Simulation summary

When YSc2Pd4Al [R-3m] is calculated with DFT-r2SCAN, the imaginary part of the interband dielectric function at 3 eV is 7.2 and the imaginary part of the interband dielectric function at 5 eV is 9.7.
When Mg₃ZnSn₂ [Ibam] is calculated with DFT-r2SCAN, the imaginary part of the interband dielectric function at 3 eV is 21 and the imaginary part of the interband dielectric function at 5 eV is 3.5.
We ran DFT-r2SCAN on Pd₃Pt₂In₂ [C2/m] and found that its imaginary part of the interband dielectric function at 3 eV is 9.7 and its imaginary part of the interband dielectric function at 5 eV is 6.2.
When ScZr₂N₂ [Immm] is calculated with DFT-r2SCAN, the imaginary part of the interband dielectric function at 0.5 eV is 30, the imaginary part of the interband dielectric function at 0.75 eV is 25, the imaginary part of the interband dielectric function at 1 eV is 19, the imaginary part of the interband dielectric function at 1.25 eV is 17, the imaginary part of the interband dielectric function at 1.5 eV is 15 and the imaginary part of the interband dielectric function at 2 eV is 9.7.
When SrPdCuSb₂ [I4̄m2] is calculated with DFT-r2SCAN, the imaginary part of the interband dielectric function at 3 eV is 12 and the imaginary part of the interband dielectric function at 5 eV is 7.1.
We ran r2SCAN+rVV10 on MgAgBi [R3m] and found that its imaginary part of the interband dielectric function at 0.5 eV is 14, its imaginary part of the interband dielectric function at 0.75 eV is 8.7, its imaginary part of the interband dielectric function at 1 eV is 18, its imaginary part of the interband dielectric function at 1.25 eV is 26, its imaginary part of the interband dielectric function at 1.5 eV is 37 and its imaginary part of the interband dielectric function at 2 eV is 24.
When SrAg₂Au [Cmcm] is calculated with DFT-r2SCAN, the imaginary part of the interband dielectric function at 3 eV is 4.6 and the imaginary part of the interband dielectric function at 5 eV is 4.2.
We ran DFT-r2SCAN on Y₂NiIrAl₄ [Amm2] and found that its imaginary part of the interband dielectric function at 3 eV is 12 and its imaginary part of the interband dielectric function at 5 eV is 8.3.